First-principles data

Q: What does r²SCAN give for Ge1 Ni2 Sb1 Ti2 [I-42d]?
A: The highest phonon frequency ω_max is 294 cm⁻¹, the first moment of the normalized phonon density of states is 195 cm⁻¹, the T_D derived from the average phonon frequency is 374 K, the largest phonon band gap is 0 cm⁻¹, the zero-point vibrational energy (ZPVE) is 36.3 meV per atom and the specific heat c_v at 298 K is 0.339 J/g·K.

Task: estimate the r2SCAN+U result for Ba1 Fe2 Gd1 O5 [Pmma].
Answer: highest phonon frequency ω_max 679 cm⁻¹, zone-center wavenumber ν_LO of the highest longitudinal mode 672 cm⁻¹, first moment of the normalized phonon density of states 286 cm⁻¹, T_D derived from the average phonon frequency 548 K, largest phonon band gap 0 cm⁻¹ and zero-point vibrational energy (ZPVE) 53.1 meV per atom

Task: estimate the r2SCAN+rVV10 result for Cd1 Ge1 Te4 Tl2 [I-42m].
Answer: highest phonon frequency ω_max 225 cm⁻¹, zone-center wavenumber ν_LO of the highest longitudinal mode 225 cm⁻¹, first moment of the normalized phonon density of states 88 cm⁻¹, T_D derived from the average phonon frequency 169 K, largest phonon band gap 48 cm⁻¹ and zero-point vibrational energy (ZPVE) 16.4 meV per atom

Task: estimate the r²SCAN result for Ag2 Ba1 F2 Se2 Sr1 [P4mm].
Answer: highest phonon frequency ω_max 351 cm⁻¹, zone-center wavenumber ν_LO of the highest longitudinal mode 351 cm⁻¹, first moment of the normalized phonon density of states 134 cm⁻¹, T_D derived from the average phonon frequency 257 K, largest phonon band gap 15 cm⁻¹ and zero-point vibrational energy (ZPVE) 24.9 meV per atom

Q: What does r²SCAN give for C6 Ta1 Ti5 [C2/m]?
A: The highest phonon frequency ω_max is 765 cm⁻¹, the first moment of the normalized phonon density of states is 437 cm⁻¹, the T_D derived from the average phonon frequency is 839 K, the largest phonon band gap is 68 cm⁻¹, the zero-point vibrational energy (ZPVE) is 81.3 meV per atom and the specific heat c_v at 298 K is 0.419 J/g·K.

Task: estimate the r²SCAN result for Ni2MnAl [Fm-3m].
Answer: highest phonon frequency ω_max 336 cm⁻¹, first moment of the normalized phonon density of states 222 cm⁻¹, T_D derived from the average phonon frequency 426 K, largest phonon band gap 43 cm⁻¹, zero-point vibrational energy (ZPVE) 41.3 meV per atom and specific heat c_v at 298 K 0.452 J/g·K

Task: estimate the r²SCAN result for sodalite-type Mg4P6N12S.
Answer: highest phonon frequency ω_max 1186 cm⁻¹, zone-center wavenumber ν_LO of the highest longitudinal mode 1176 cm⁻¹, first moment of the normalized phonon density of states 569 cm⁻¹, T_D derived from the average phonon frequency 1092 K, largest phonon band gap 49 cm⁻¹ and zero-point vibrational energy (ZPVE) 105.9 meV per atom

Task: estimate the r²SCAN result for Ba3 Cu2 O9 Ru1 [P-3m1] (remark: may be too low, without LO-TO splitting).
Answer: highest phonon frequency ω_max 601 cm⁻¹

Task: estimate the r2SCAN+rVV10 result for In2Se3 [Cc].
Answer: highest phonon frequency ω_max 249 cm⁻¹, zone-center wavenumber ν_LO of the highest longitudinal mode 249 cm⁻¹, first moment of the normalized phonon density of states 133 cm⁻¹, T_D derived from the average phonon frequency 255 K, largest phonon band gap 39 cm⁻¹ and zero-point vibrational energy (ZPVE) 24.7 meV per atom

Task: estimate the r2SCAN+U result for Cl6 Na3 Ti1 [P2_1/c].
Answer: highest phonon frequency ω_max 347 cm⁻¹, zone-center wavenumber ν_LO of the highest longitudinal mode 347 cm⁻¹, first moment of the normalized phonon density of states 155 cm⁻¹, T_D derived from the average phonon frequency 297 K, largest phonon band gap 36 cm⁻¹ and zero-point vibrational energy (ZPVE) 28.8 meV per atom

Q: What does r2SCAN+rVV10 give for AgInGeSe4 [I-4]?
A: The highest phonon frequency ω_max is 291 cm⁻¹, the zone-center wavenumber ν_LO of the highest longitudinal mode is 291 cm⁻¹, the first moment of the normalized phonon density of states is 140 cm⁻¹, the T_D derived from the average phonon frequency is 269 K, the largest phonon band gap is 21 cm⁻¹ and the zero-point vibrational energy (ZPVE) is 26.1 meV per atom.

Q: What does r²SCAN give for Cu1 Hf1 S4 Y1 [Imma] (remark: may be too low, without LO-TO splitting)?
A: The highest phonon frequency ω_max is 359 cm⁻¹.

Task: estimate the r²SCAN result for Ca1 F6 Ti1 [Fm-3m] (remark: has imaginary modes).
Answer: highest phonon frequency ω_max 703 cm⁻¹ and zone-center wavenumber ν_LO of the highest longitudinal mode 703 cm⁻¹

Q: What does r2SCAN+rVV10 give for Ba2YAlS5 [Cmc21]?
A: The highest phonon frequency ω_max is 507 cm⁻¹, the zone-center wavenumber ν_LO of the highest longitudinal mode is 507 cm⁻¹, the first moment of the normalized phonon density of states is 196 cm⁻¹, the T_D derived from the average phonon frequency is 376 K, the largest phonon band gap is 49 cm⁻¹ and the zero-point vibrational energy (ZPVE) is 36.4 meV per atom.

Task: estimate the r²SCAN result for Hg2 Rh1 [P4/mmm].
Answer: highest phonon frequency ω_max 201 cm⁻¹, first moment of the normalized phonon density of states 106 cm⁻¹, T_D derived from the average phonon frequency 204 K, largest phonon band gap 0 cm⁻¹, zero-point vibrational energy (ZPVE) 19.8 meV per atom and specific heat c_v at 298 K 0.144 J/g·K

Task: estimate the r²SCAN result for P2 Sn1 Zn1 [P-4m2].
Answer: highest phonon frequency ω_max 365 cm⁻¹, zone-center wavenumber ν_LO of the highest longitudinal mode 352 cm⁻¹, first moment of the normalized phonon density of states 220 cm⁻¹, T_D derived from the average phonon frequency 422 K, largest phonon band gap 96 cm⁻¹ and zero-point vibrational energy (ZPVE) 41.0 meV per atom
As measured, P2 Sn1 Zn1 (chalcopyrite, I-42d) has a Debye temperature of 352 K.

Q: What does r²SCAN give for La5 O12 Ta2 [C2/m]?
A: The highest phonon frequency ω_max is 733 cm⁻¹, the first moment of the normalized phonon density of states is 296 cm⁻¹, the T_D derived from the average phonon frequency is 568 K, the largest phonon band gap is 23 cm⁻¹, the zero-point vibrational energy (ZPVE) is 55.1 meV per atom and the specific heat c_v at 298 K is 0.313 J/g·K.

Q: What does r²SCAN give for Ga3 In1 O6 [Cm]?
A: The highest phonon frequency ω_max is 811 cm⁻¹, the zone-center wavenumber ν_LO of the highest longitudinal mode is 811 cm⁻¹, the first moment of the normalized phonon density of states is 367 cm⁻¹, the T_D derived from the average phonon frequency is 704 K, the largest phonon band gap is 0 cm⁻¹ and the zero-point vibrational energy (ZPVE) is 68.3 meV per atom.

Q: What does r²SCAN give for Al2 Au1 Cu1 S4 [I-42m]?
A: The highest phonon frequency ω_max is 489 cm⁻¹, the zone-center wavenumber ν_LO of the highest longitudinal mode is 486 cm⁻¹, the first moment of the normalized phonon density of states is 233 cm⁻¹, the T_D derived from the average phonon frequency is 448 K, the largest phonon band gap is 43 cm⁻¹ and the zero-point vibrational energy (ZPVE) is 43.4 meV per atom.

Task: estimate the r²SCAN result for Ti1 W7 [Im-3m].
Answer: highest phonon frequency ω_max 316 cm⁻¹, first moment of the normalized phonon density of states 177 cm⁻¹, T_D derived from the average phonon frequency 340 K, largest phonon band gap 75 cm⁻¹, zero-point vibrational energy (ZPVE) 32.9 meV per atom and specific heat c_v at 298 K 0.140 J/g·K

Task: estimate the r2SCAN+rVV10 result for CsLiHgS2 [Cmme].
Answer: highest phonon frequency ω_max 410 cm⁻¹, zone-center wavenumber ν_LO of the highest longitudinal mode 410 cm⁻¹, first moment of the normalized phonon density of states 170 cm⁻¹, T_D derived from the average phonon frequency 326 K, largest phonon band gap 98 cm⁻¹ and zero-point vibrational energy (ZPVE) 31.6 meV per atom

Task: estimate the r²SCAN result for MgZnO2 [P3m1].
Answer: highest phonon frequency ω_max 666 cm⁻¹, zone-center wavenumber ν_LO of the highest longitudinal mode 666 cm⁻¹, first moment of the normalized phonon density of states 361 cm⁻¹, T_D derived from the average phonon frequency 693 K, largest phonon band gap 0 cm⁻¹ and zero-point vibrational energy (ZPVE) 67.2 meV per atom

Q: What does r²SCAN give for Cd1 Mg1 Pb2 Rb4 [C2/m] (remark: may be too low, without LO-TO splitting)?
A: The highest phonon frequency ω_max is 275 cm⁻¹.

Task: estimate the r2SCAN+U result for natalyite (NaVSi2O6).
Answer: highest phonon frequency ω_max 1149 cm⁻¹, zone-center wavenumber ν_LO of the highest longitudinal mode 1149 cm⁻¹, first moment of the normalized phonon density of states 479 cm⁻¹, T_D derived from the average phonon frequency 919 K, largest phonon band gap 108 cm⁻¹ and zero-point vibrational energy (ZPVE) 89.1 meV per atom